Task: estimate the DFT (r2SCAN) result for Ba2CoAgN in P4/mmm.
Answer: formation energy -0.36 eV/atom

Task: estimate the DFT (r2SCAN) result for In3Al2Sb3As2 in Cm.
Answer: formation energy -0.32 eV/atom

Q: What does MS-PBEl give for SnTaSe4 in C2/m (remark: doubtful: it includes the strain energy of another functional's geometry)?
A: The formation energy is -0.48 eV/atom.

Q: What does r2SCAN-L give for RuCoSi in P4/nmm (remark: doubtful: it includes the strain energy of another functional's geometry)?
A: The formation energy is -0.30 eV/atom.

Q: What does hybrid DFT (HSE06) give for Fe4Cu3Pt2 in Imm2?
A: The formation energy is -0.20 eV/atom.

Q: What does DFT (LDA) give for Al5N3As2 in Cm (remark: doubtful: it includes the strain energy of another functional's geometry)?
A: The formation energy is -1.05 eV/atom.

Q: What does PET-OMat-S (machine-learned potential) give for Mn2Rh3Ge in P63/mmc (remark: not the ground state)?
A: The formation energy is -0.14 eV/atom.

Task: estimate the r2SCAN+SOC result for SrAg4Zn in P-6m2.
Answer: formation energy -0.19 eV/atom

Task: estimate the DFT (r2SCAN) result for In2SSe2 in Immm.
Answer: formation energy -0.60 eV/atom

Q: What does DFT (r2SCAN) give for ZnPb4S5 in R-3m?
A: The formation energy is -0.62 eV/atom.

Task: estimate the DFT (r2SCAN) result for Cs3RbSe2 in P-4m2.
Answer: formation energy -1.28 eV/atom

Q: What does BLYP give for La9Mn2Sn3 in P-3m1 (remark: doubtful: it includes the strain energy of another functional's geometry)?
A: The formation energy is -0.28 eV/atom.

Task: estimate the RPA@r2SCAN result for CuAlS2 in R3m.
Answer: formation energy -1.00 eV/atom

Task: estimate the rev-vdW-DF2 result for Sn2W2S3Se5 in P3m1.
Answer: formation energy -0.31 eV/atom

Q: What does SOGGA give for Bi2AsSe2 in C2/m (remark: doubtful: it includes the strain energy of another functional's geometry)?
A: The formation energy is -0.21 eV/atom.

Q: What does DFT (r2SCAN) give for Pt2CoAl2 in I4/mmm?
A: The formation energy is -0.61 eV/atom.

Q: What does DFT (r2SCAN) give for Hf6ZnBi2 in P-62m?
A: The formation energy is -0.24 eV/atom.

Q: What does rSCAN give for MgFeIrSn in F-43m?
A: The formation energy is -0.07 eV/atom.

Task: estimate the DFT (r2SCAN) result for Ge3Si4C5 in P3m1.
Answer: formation energy 0.66 eV/atom

Task: estimate the DFT-PBEsol result for GaBSb2 in R3m.
Answer: formation energy 0.29 eV/atom

Q: What does SevenNet-0 (machine-learned potential) give for Ru2Ir3Co in Amm2?
A: The formation energy is 0.04 eV/atom.

Task: estimate the DFT-PBEsol result for Cs2PbSi in Cmcm.
Answer: formation energy 0.12 eV/atom

Task: estimate the DFT (r2SCAN) result for Ti5TeS3 in Cm.
Answer: formation energy -1.24 eV/atom

Q: What does DFT (LDA) give for HgFeRh4Al2 in P4/mmm (remark: doubtful: it includes the strain energy of another functional's geometry)?
A: The formation energy is -0.58 eV/atom.